Calculated properties

compound & symmetry & case & functional & mean density of states in a window of roughly ±0.4 eV centred on EF [states/eV per atom] \\
\hline
MnP-type PdGe(010) slab & Pnma & t_film = 3.6 Å & PBEsol & 0.557 \\
Au5CuSn6 & R-3 & v_Sn[0] center, calculated in a cell of 24 atoms & WC & 0.369 \\